Computed values

Compound & Space group & System & Theory & Result & observed \\
\hline
Hf2Ta3Si4 & P41212 & - & r2SCAN & compression modulus 195 GPa & - \\
PrAuSb2 & P4/nmm & (102) surface & r2SCAN+rVV10 & WF 4.0 eV & - \\
Ba3SrNb2O9(10-14) surface & P63/m & - & r2SCAN & surface energy per unit area 0.8 J m-2 & - \\
Fe3Co7 & P4/mmm & - & r2SCAN & site magnetic moment (max.) 2.99 μB; magnetization 2.25 T; magnitude of the spin polarisation P at the Fermi energy 66 %; energy change from FM to the most stable non-FM ordering 137 meV per magnetic atom & Fe3Co7 (Im-3m): saturation magnetisation = 1.933 T (298 K) \\